Calculated properties

We ran optB86b-vdW on r2SCAN geometries on vacancy-assisted Ag migration in titanium monocarbide in Fm-3m, #225 (substituting for Ti, as a complex with a vacant Ti site) (remark: not checked against measurements; a lower path may be missing; activation energies built on it missed their lab check) and found that its Em (3D) is 5.98 eV and its E_saddle,max (solute hops) − E_min (solute–vacancy pair) is 5.98 eV.

When diffusion of the Ni vacancy along the coincidence interface of Si-terminated NiSi2(111) with Ti-terminated TiN(111) (matched at 7:12 surface cells, rotated by 10.9°, TiN strained by -2.8% and -2.8%) is calculated with RPBE (remark: the same calculation in r2SCAN missed its lab check; an idealized interface), the diffusion barrier along [-101] is 1.17 eV, the diffusion barrier along [1-21] is 1.17 eV, the migration barrier along the easiest direction, referenced to bulk is -0.68 eV and the migration barrier in the easiest direction minus the bulk's, plus the segregation energy is -1.01 eV.

When Ru_i diffusion in diamond-cubic germanium in Fd-3m, #227 (path: the lowest for long-range travel, charge 0) is calculated with DD-r2SCAN, the diffusion barrier is 0.46 eV.

We ran GGA-PBEsol on V_Al-mediated Mo_Al diffusion in aluminium in Fm-3m, #225 (path: the lowest for long-range travel) and found that its diffusion barrier is 2.35 eV.

We ran RPBE on V_Rh-mediated Ta_Rh diffusion in metallic rhodium in Fm-3m, #225 (path: the lowest for long-range travel) and found that its diffusion barrier is 1.74 eV.

When Mn_i diffusion in wurtzite gallium(III) nitride (path: the lowest for long-range travel within one plane, charge +2) is calculated with GGA-PBEsol (remark: not checked against measurements), the diffusion barrier is 1.38 eV.

We ran HSE06 on r2SCAN geometries on vacancy-assisted Ag migration in titanium mononitride in Fm-3m, #225 (substituting for N, as a complex with a vacant N site) (remark: not checked against measurements; a hybrid on so coarse a k-mesh is unreliable in a metal; activation energies built on it missed their lab check) and found that its Em (3D) is 3.36 eV.

When V_O-mediated Cl_O diffusion in zircon (ZrSiO4) (path: the lowest for long-range travel, charge +3) is calculated with GGA-PBEsol (remark: not checked against measurements), the diffusion barrier is 3.15 eV, the pressure derivative of the migration barrier, dE_m/dP is 3.0 Å³, the rate of change of the diffusion barrier with equibiaxial tensile strain in the (001) plane is -11 meV/%, the min. dE_m/dε over orientations (uniaxial stress ∥ [100], tensile ε > 0) is -130 meV/% and the highest change in migration barrier per unit tensile strain over all orientations, uniaxial stress along [100] is 120 meV/%.

When Co migration by the vacancy mechanism in ZrB2 in P6/mmm (on Zr's site, paired with a vacancy of Zr) is calculated with PBEsol on r2SCAN geometries (remark: not checked against measurements; an upper bound; a lower path may be missing; activation energies built on it missed their lab check), the activation energy for migration within the (001) plane is 4.45 eV and the E_saddle,max (solute hops) − E_min (solute–vacancy pair) is 1.57 eV.

We ran r²SCAN on V_Ga-mediated Si_Ga diffusion in beta-gallia in C2/m, #12 (path: the lowest for long-range travel within one plane, charge -2) (remark: depends on the cell's size; not checked against measurements) and found that its diffusion barrier is 3.13 eV.

When C_i diffusion in CuAu-I ordered In0.5Ga0.5As in P-4m2, #115 (an ordered alloy, path: the lowest for long-range travel within one plane, charge +2) is calculated with HSE (remark: not checked against measurements), the diffusion barrier is 1.05 eV.

We ran GGA-PBEsol on the Al vacancy on the Al/Ru-terminated (112) surface of Os2Al3-type Ru2Al3 (ideal surface with the energetically preferred termination) (remark: the same calculation in r2SCAN missed its lab check on pure metals' adatoms; this ideal face wouldn't be stable in equilibrium; uses lower magnetic states in which it wasn't relaxed) and found that its diffusion barrier Em along [-110] is 0.96 eV, its Q∥ (E_f + Em) for diffusion parallel to [-110], stoichiometric crystal at 300 °C is 2.12 eV, its Em along [-110] (from the lowest metastable state on the path) is 0.35 eV, its migration barrier across [-110] is 1.99 eV and its effective diffusion barrier across [-110], formation energy plus migration barrier, stoichiometric crystal at 300 °C is 3.14 eV.